DFT results

| Crystal | Symmetry | Theory | Result |
|---|---|---|---|
| Mn2(PO4)Cl | #33 | r2SCAN+U | largest spin moment within a sphere 4.21 μB; mean spin splitting in the top 1 eV of filled states 0.020 eV; mean spin splitting in the bottom 1 eV of empty states 0.007 eV; best other order less best altermagnet 0.4 meV per magnetic atom |
| Zr4N5 | #12 | r2SCAN | plasma frequency 2.73 eV; rms Fermi velocity 4.08 ×10⁵ m/s; resistivity times mean free path 31.2 ×10⁻¹⁶ Ω m²; lowest plasma frequency 1.74 eV; highest plasma frequency 3.63 eV; resistivity times mean free path along best axis 21.9 ×10⁻¹⁶ Ω m² |
| Cr3GaCN | #164 | r2SCAN | nearest neighbours (Cr–C) 1.98 Å; nearest neighbours (Cr–N) 2.03 Å; nearest neighbours (Cr–Ga) 2.66 Å |
| CeIr2B2C | #139 | r2SCAN | plasma frequency 2.11 eV; rms Fermi velocity 2.98 ×10⁵ m/s; resistivity times mean free path 37.1 ×10⁻¹⁶ Ω m²; lowest plasma frequency 1.87 eV; highest plasma frequency 2.23 eV; resistivity times mean free path along best axis 33.6 ×10⁻¹⁶ Ω m² |
| CsCoRuF6 | #2 | r2SCAN+U | volume 16 Å³ per atom |
| BeInAlSe4 | #82 | r2SCAN | electron mass (in the ab plane) 0.20 m_e; electron mass (along c) 0.52 m_e |
| C12H8N2O5 | C2/c | r2SCAN+rVV10 | elastic constant (C11) 15.1 GPa; elastic constant (C12) 11.1 GPa; elastic constant (C13) 15.9 GPa; elastic constant (C22) 18.2 GPa; elastic constant (C23) 8.4 GPa; elastic constant (C33) 21.4 GPa |
| RbNaPtCl6 | P312 | r2SCAN+rVV10 | cohesive energy with spin-orbit coupling 3.08 eV/atom |
| CsKCuBr4 | P21/m | r2SCAN+U+rVV10 | quadrupole coupling size (K) 1.79 MHz; highest NQR line (K) 0.901 MHz; field gradient Vzz (Cu) -14.8 ×10²¹ V/m²; field gradient's asymmetry (Cu) 0.23; quadrupole coupling size (Cu) 78.5 MHz; highest NQR line (Cu) 39.6 MHz |
| CuV4Te8 | #216 | r2SCAN+rVV10 | volume 25 Å³ per atom |
| FeAsTe | #4 | r2SCAN | electrons per atom (filled shells, Fe 3d) 7.1; band centre from the valence band top (filled shells, Fe 3d) -1.26 eV; electrons per atom (filled shells, As 4s) 1.7; band centre from the valence band top (filled shells, As 4s) -10.69 eV; electrons per atom (filled shells, As 4p) 3.5; band centre from the valence band top (filled shells, As 4p) -3.12 eV |
| MnAu6Zn2 | #15 | r2SCAN | mean Bader charge (Mn) 1.06 e; mean Bader charge (Au) -0.40 e; mean Bader charge (Zn) 0.66 e |